{"formula": "MgZn2Te3", "sg": "P-4m2", "case": "+2.25% shear strain between [100] and [001]", "xc": "DFT (PBE)", "m_e* [mₑ]": 0.12}
{"formula": "ordered Ge0.5Si0.5O2", "sg": "Pc", "case": "(001)-plane biaxial strain: +3%", "xc": "DFT-LDA", "m_e* [mₑ]": 0.54}
{"formula": "Al4AsSb3", "sg": "Cm", "case": "-1.5% biaxial strain in the (010) plane", "xc": "GLLB-SC", "m_e* [mₑ]": 0.32}
{"formula": "Ca3HfTi2O9", "sg": "P-3m1", "case": "same cell size and shape as Sr3HfTi2O9", "xc": "r2SCAN meta-GGA", "m_e* [mₑ]": 0.74}
{"formula": "ordered Ge1.5Sn1.5N4", "sg": "P-6", "xc": "DFT-LDA", "m_e* [mₑ]": 0.17}
{"formula": "Li2BiNbO6", "sg": "R3", "xc": "GLLB-SC", "m_e* [mₑ]": 0.71}
{"formula": "K2AuScCl6", "sg": "Fm-3m", "xc": "LAK", "m_e* [mₑ]": 0.52}
{"formula": "ZrSi5N8", "sg": "I-4", "xc": "DFT (PBEsol)", "m_e* [mₑ]": 1.02}